Crystal, Symmetry, Theory, Result
AgLuSn, P-62m, r2SCAN, density 9.87 g/cm³; energy relative to the most stable decomposition products 15 meV atom⁻¹; E_coh 4.02 eV atom⁻¹; DOS at the Fermi level 0.13 per eV per atom
AgCaO4V, Pnma, r2SCAN+U, density 4.50 g/cm³; energy relative to the most stable decomposition products -9 meV atom⁻¹